Task: estimate the MACE-MPA-0 (machine-learned potential) result for Pt6InGe (space group I-42m, No. 121).
Answer: lowest optical phonon at the zone centre (negative if imaginary) 21.48 cm⁻¹

Task: estimate the GGA-PBEsol result for BaSrAg2S2Se (space group Cm, No. 8) (external pressure of 3 GPa).
Answer: lowest optical phonon at the zone centre (negative if imaginary) 59.56 cm⁻¹

Q: What does r²SCAN give for orthorhombic barium titanate (shear strain of +1.5% between the [010] and [001] directions)?
A: The lowest optical phonon at the zone centre (negative if imaginary) is -72.47 cm⁻¹, the mean electronic relative permittivity is 5.299 and the long-wavelength refractive index (mean over directions) is 2.302.
In the lab, unstrained BaTiO3 (P4mm) shows an electronic permittivity of 5.8 (from n squared). In the lab, unstrained BaTiO3 (orthorhombic, Amm2) shows a refractive index of 2.395 (at 589 nm, least principal value).

Q: What does GGA-PBEsol give for In (space group Cmcm)?
A: The lowest optical phonon at the zone centre (negative if imaginary) is 21.58 cm⁻¹.

Task: estimate the HSEsol result for MgYNi4 (space group F-43m).
Answer: lowest optical phonon at the zone centre (negative if imaginary) 143.4 cm⁻¹

Task: estimate the PET-MAD-S 1.6 (machine-learned potential) result for LiRhSSe (space group R3m, No. 160).
Answer: lowest optical phonon at the zone centre (negative if imaginary) 143.2 cm⁻¹

Q: What does rVV10 give for PNO2H6 (space group C2/m, No. 12)?
A: The lowest optical phonon at the zone centre (negative if imaginary) is -663.8 cm⁻¹.

Task: estimate the HSE result for CuSnF6 (space group P-1).
Answer: lowest optical phonon at the zone centre (negative if imaginary) 78.40 cm⁻¹

Q: What does r²SCAN give for Cs2OsO2F4 (space group C2/m, No. 12) (+2.4% strain applied along the [001] axis)?
A: The lowest optical phonon at the zone centre (negative if imaginary) is 54.66 cm⁻¹, the mean electronic relative permittivity is 2.586 and the long-wavelength refractive index (mean over directions) is 1.608.

Q: What does HSEsol give for InAuSn (space group F-43m, No. 216)?
A: The lowest optical phonon at the zone centre (negative if imaginary) is 117.2 cm⁻¹.

Q: What does PET-OMAD-S (machine-learned potential) give for B2NSb (space group R3m)?
A: The lowest optical phonon at the zone centre (negative if imaginary) is 90.13 cm⁻¹.

Task: estimate the GGA-PBEsol result for Sc4La3BiO12 (space group P1) (-2% biaxial strain in the (001) plane).
Answer: lowest optical phonon at the zone centre (negative if imaginary) 33.80 cm⁻¹, mean electronic relative permittivity 5.436 and long-wavelength refractive index (mean over directions) 2.332

Q: What does r²SCAN give for LuPd (space group Cmcm, No. 63) (lattice fixed to that of YPd)?
A: The lowest optical phonon at the zone centre (negative if imaginary) is 79.26 cm⁻¹.

Task: estimate the MACE-MPA-0 (machine-learned potential) result for V2CuS4 (space group Imm2) (at 5 GPa).
Answer: lowest optical phonon at the zone centre (negative if imaginary) 47.23 cm⁻¹

Q: What does r²SCAN give for K3GeSe3 (space group C2/m, No. 12) ((010) biaxial strain, ε = -2.4%)?
A: The lowest optical phonon at the zone centre (negative if imaginary) is 51.23 cm⁻¹, the mean electronic relative permittivity is 4.090 and the long-wavelength refractive index (mean over directions) is 2.022.

Task: estimate the r²SCAN result for Pd2In3 (space group P-3m1, No. 164) (-1.2% strain applied along the [0001] axis).
Answer: lowest optical phonon at the zone centre (negative if imaginary) 89.87 cm⁻¹

Q: What does HSE give for Be2Zn3Se3Te2 (space group R3m, No. 160)?
A: The lowest optical phonon at the zone centre (negative if imaginary) is 38.46 cm⁻¹.

Task: estimate the GGA-PBEsol result for La2Rh3Pt (space group R-3m).
Answer: lowest optical phonon at the zone centre (negative if imaginary) 66.45 cm⁻¹, resistivity from phonons at 300 K (in the basal plane) 38.04 μΩ cm, resistivity from phonons at 300 K (along c) 38.14 μΩ cm, electron-phonon coupling constant λ 0.396 and electrons' mean free path at 300 K 4.349 nm

Q: What does GGA-PBEsol give for In6AsSb5 (space group P3m1, No. 156)?
A: The lowest optical phonon at the zone centre (negative if imaginary) is 22.18 cm⁻¹, the mean lattice thermal conductivity at 300 K is 8.862 W/(m K), the lattice thermal conductivity across the c axis at 300 K is 9.425 W/(m K) and the mean lattice thermal conductivity at 300 K with a single isotope of each element is 8.896 W/(m K).

Task: estimate the GGA-PBEsol result for InZn2 (space group I4/mmm).
Answer: lowest optical phonon at the zone centre (negative if imaginary) 34.74 cm⁻¹

Q: What does GGA-PBEsol give for ScO2 (scandium dioxide) (space group P-1, No. 2) (uniaxial strain ∥ [001]: +3%, transverse dimensions constant)?
A: The lowest optical phonon at the zone centre (negative if imaginary) is 61.64 cm⁻¹.

Task: estimate the GGA-PBEsol result for Ga4AlAs3N2 (space group C2) (at 4 GPa).
Answer: lowest optical phonon at the zone centre (negative if imaginary) 99.30 cm⁻¹

Task: estimate the r²SCAN result for Sc2YGaN4 (space group R3m, No. 160).
Answer: lowest optical phonon at the zone centre (negative if imaginary) 88.16 cm⁻¹, mean electronic relative permittivity 8.838 and long-wavelength refractive index (mean over directions) 2.973

Q: What does GGA-PBEsol give for Nb2GaC MAX phase (space group P63/mmc) (+2.4% biaxial strain in the (11-20) plane, other dimensions held)?
A: The lowest optical phonon at the zone centre (negative if imaginary) is 73.88 cm⁻¹.